Computed values

Fe5CoIr6 [C2/m, No. 12] | r2SCAN meta-GGA | volume magnetization μ_0M 0.032 T | spin polarization P at the Fermi energy 13 %
Ce6Mg23As [Fm-3m] | r2SCAN meta-GGA | volume magnetization μ_0M 0.12 T | spin polarization P at the Fermi energy 13 %
NaNpCl5 [C2/c, No. 15] | r2SCAN+rVV10 | volume magnetization μ_0M 0.17 T
TiCo6P4 [P-6m2, No. 187] | r2SCAN meta-GGA | volume magnetization μ_0M 0.38 T | spin polarization P at the Fermi energy 62 %
CrTa3(PO4)6 [R3, No. 146] | r2SCAN+U | volume magnetization μ_0M 0.074 T
MgFe2Rh3 [P4/mmm, No. 123] | r2SCAN meta-GGA | volume magnetization μ_0M 1.28 T | spin polarization P at the Fermi energy 34 %
La3GeP [Pmmn] | r2SCAN+rVV10 | volume magnetization μ_0M 0.054 T | spin polarization P at the Fermi energy -4 %
V2Ru3As2 [R3m] | r2SCAN meta-GGA | volume magnetization μ_0M 0.23 T | spin polarization P at the Fermi energy 100 %
BiMnFeAmO6 [P2_1, No. 4] | r2SCAN+U | volume magnetization μ_0M 0.099 T
HgTi2Br6 [C2/m, No. 12] | r2SCAN+U+rVV10 | volume magnetization μ_0M 0.073 T
SrCaGa [Pnma, No. 62] | r2SCAN meta-GGA | volume magnetization μ_0M 0.11 T | spin polarization P at the Fermi energy -52 %
BaNiNp2S4 [Cmcm, No. 63] | r2SCAN meta-GGA | volume magnetization μ_0M 0.50 T | spin polarization P at the Fermi energy 100 %